Simulation summary

1. amorphous-phase InGaZnO$_4$, O atom (neighbours Ga at 1.95 Å (which has 4 O), Zn at 2.11 Å (4 O), Zn at 2.17 Å (5 O), In at 2.20 Å (5 O); 2.24 Å from the defect) at an O vacancy (charge +2; the missing O was bonded to 1 In, 1 Ga and 2 Zn; nearest metals Zn at 1.9 Å, Ga at 2.4 Å, Zn at 2.5 Å, In at 2.6 Å and Ga at 3.4 Å): r2SCAN ΔSCF (remark: not checked against measurements; a learned potential made the glass; includes a lasting rearrangement of the glass; without the cell's charged background, about 0.2 eV higher per unit of positive charge) ΔBE(O 1s) relative to the O mean in the defect-free film 0.64 eV
2. clean Mo(110) surface, O atom (in CO; bonded to C, and to 2 Mo of the surface) of the adsorbed product of the step CoCp(CO)2 → Co(C5H5)(CO)* + CO*, areal coverage of 0.89 per square nanometer: PBEsol ΔSCF on r2SCAN+rVV10 geometries (remark: not checked against measurements; the product may have lower forms) core-level O 1s binding-energy shift (relative to O bonded to C in gaseous CoCp(CO)2, after adding the adsorbate-free surface's work function) -2.50 eV